| Crystal | Case | Functional | Remark | Energy to release H to an interstitial site 6.3 Å into amorphous In₃GaZn₂O₈, Fermi level at the CBM of amorphous In₃GaZn₂O₈ [eV] |
|---|---|---|---|---|
| near-interface N_O plus H in an a-HfO₂/a-In₃GaZn₂O₈ stack | 6.4 Å deep in a-In₃GaZn₂O₈, measured from interface 1 | HSE06 | one site in one model; not checked against measurements | 0.82 |